DFT results

Task: estimate the HSE06 result for NbRuAs [No. 216].
Answer: electron band mass 0.30 m0

Task: estimate the r2SCAN result for KBeN [No. 64].
Answer: electron band mass 0.43 m0